At the r²SCAN level, hexagonal Al3 Cu1 Sn2 Zr3 in No. 189 (using the Zr3CuAl3Ge2 cell parameters) shows a mean distance to the closest neighbouring atom of 2.557 angstrom and a Sn-site bond length averaged over the 9 nearest neighbours of 2.800 angstrom.
At the GGA-PBEsol level, tetragonal K1 Mn1 Se2 in No. 119 (using the KMnTe2 cell parameters) shows a mean distance to the closest neighbouring atom of 2.779 angstrom and a Se-site bond length averaged over the 2 nearest neighbours of 2.454 angstrom.
According to r²SCAN, hexagonal Cu3 Ge1 In2 in No. 191 (using the Ni3In2Ge cell parameters) has a mean distance to the closest neighbouring atom of 2.548 angstrom and a Cu-site bond length averaged over the 10 nearest neighbours of 2.559 angstrom.
At the HSE level, Li2MgCdBiSb in Pmm2 (+1.8% shear strain between [001] and [100]) shows a mean distance to the closest neighbouring atom of 2.886 angstrom, a minimum first-shell distance around Bi of 2.892 angstrom and a longest Bi bond length in the first coordination shell of 2.968 angstrom.
At the r²SCAN level, orthorhombic Bi1 Pt1 Te1 in No. 31 (using the PtSbTe cell parameters) shows a mean distance to the closest neighbouring atom of 2.691 angstrom and a Bi-site bond length averaged over the 4 nearest neighbours of 2.806 angstrom.
According to r²SCAN+D3(BJ), γ-InSe in No. 160 (-3% biaxial strain in (0001), no Poisson relaxation) has a mean distance to the closest neighbouring atom of 2.614 angstrom, a minimum first-shell distance around In of 2.613 angstrom and a longest In bond length in the first coordination shell of 2.769 angstrom.
At the r²SCAN level, rhombohedral ordered Ge0.25Si0.75 in No. 148 (+1% biaxial strain in (0001), no Poisson relaxation) shows a mean distance to the closest neighbouring atom of 2.351 angstrom, a minimum first-shell distance around Si of 2.323 angstrom and a longest Si bond length in the first coordination shell of 2.468 angstrom.
At the r²SCAN level, tetragonal Cu1 Ga1 W4 in No. 97 (remark: doubtful) shows a mean distance to the closest neighbouring atom of 2.542 angstrom.
According to r²SCAN, trigonal Hf1 O6 Sn2 in No. 162 (+2.4% [0001] uniaxial strain, lateral dimensions fixed) has a mean distance to the closest neighbouring atom of 2.083 angstrom, a minimum first-shell distance around Sn of 2.077 angstrom and a longest Sn bond length in the first coordination shell of 2.077 angstrom.
According to r²SCAN, monoclinic As1 N1 Sr6 in No. 12 (-3% [100] uniaxial strain, lateral dimensions fixed) has a mean distance to the closest neighbouring atom of 2.694 angstrom, a minimum first-shell distance around N of 2.606 angstrom and a longest N bond length in the first coordination shell of 2.679 angstrom.
According to r²SCAN, orthorhombic Cu3 La6 Ni1 in No. 38 (+1% [010] uniaxial strain, lateral dimensions fixed) has a mean distance to the closest neighbouring atom of 3.068 angstrom, a minimum first-shell distance around Ni of 3.013 angstrom and a longest Ni bond length in the first coordination shell of 3.177 angstrom.
According to r²SCAN, monoclinic As1 Li2 P1 Zn2 in No. 8 (+2.4% [100] uniaxial strain, lateral dimensions fixed) has a mean distance to the closest neighbouring atom of 2.499 angstrom, a minimum first-shell distance around Zn of 2.426 angstrom and a longest Zn bond length in the first coordination shell of 3.100 angstrom.